First-principles data

According to ωB97M-V/SMD//B3LYP-D4, TS2 (aqueous Hf–O cleavage by HF2⁻, Hf(OH)3-OHf(OH)3 cluster model of HfO2) (3 further explicit waters, etchant at 1 mol/L, a path on which the metal first binds the new group; at this point: 2 H transfers) has a Hf-O Wiberg bond order (bond to the leaving group) of 0.65, an intrinsic atomic orbital charge on the central Hf of 1.74 e and an intrinsic atomic orbital charge on the leaving O of -0.88 e. According to PBE0-D3(BJ)//ωB97X-D3(BJ), the FeBr + Br⁻ channel of DEA to gaseous FeBr2 (remark: not checked against measurements; a ground state's spin is unsure) has a thermochemical threshold energy at 0 K of 0.79 eV. At the ωB97M-V//ωB97X-D3(BJ) level, the gas-phase dissociation RuCpH(CO)⁺ → RuH(CO) + Cp⁺ (remark: not checked against measurements) shows a dissociation energy at 0 K of 4.83 eV. According to dielectric-dependent range-separated hybrid r2SCAN, substitutional Re on the B site (Re_B) in freestanding monolayer h-BN (remark: such values missed their lab check) has a transition level above valence band (+1/0) of 3.03 eV, a transition level relative to the vacuum level (+1/0) of -4.81 eV, a transition level above valence band (0/-1) of 6.40 eV and a transition level relative to the vacuum level (0/-1) of -1.45 eV. At the rev-vdW-DF2//r2SCAN+rVV10 level, the reaction Hf(Me2amd)* + 3 F* → Hf vacancy + HfF3(Me2amd)(g) (Me2amd = N,N'-dimethylacetamidinate) at a top Hf atom (originally bonded to 6 F) on (100) facet of HfF4 (1.52 nm² cell) (remark: not checked against measurements) shows a desorption energy of the etch product of 3.24 eV. According to LAK on r2SCAN geometries, an O atom (bonded to 3 In and 1 Zn; 2.99 Å from the defect) at interstitial H (charge -1; as a hydroxyl; nearest metals Zn at 2.5 Å, In at 2.5 Å, In at 2.5 Å, In at 2.7 Å and Zn at 2.9 Å) in amorphous mixed oxide of indium, gallium and zinc in the atomic proportions 4:2:3 (remark: such values missed their lab check; a learned potential made the glass; it may ionize in a larger cell; metals trap two of the electrons, and in HSE06 such forms are almost never as stable as charge +1; the sign means little, as η is near 1) has a quadrupole coupling C_Q of ¹⁷O of -2.13 MHz. At the DFT-r2SCAN level, tetragonal (P42/nmc) HfO2 with Ba on 3.12% of the cation sites and compensating vacancies on 1.56% of the O sites (clamped to the polar phase's (111) plane at +3% biaxial strain, in its own lowest orientation, one quasi-random Hf31BaO63 cell) (remark: not checked against measurements; the tetragonal cell is distorted, and is tetragonal only on average) shows a shortest edge of the pseudocubic cell of 5.136 Å, a middle edge of the pseudocubic cell of 5.160 Å and a longest edge of the pseudocubic cell of 5.248 Å. At the r2SCAN+rVV10 level, the reaction AlCl3 → AlCl2* + Cl* at a full inhibitor layer of (dimethylamino)trimethylsilane (bound by SiMe3(NMe2) → SiC5H14N* + ½ H2; 1.9 per nm²) on bare Ru(0001) (1.57 nm² cell) (remark: not checked against measurements; the inhibitors move aside, over an unknown barrier; the top may be a constrained point on the way into the layer) shows a transition-state energy (relative to the separated reactants) of 0.11 eV and a shift of the transition-state energy by the inhibitor (inhibited less uninhibited surface, each at its best site) of 2.73 eV.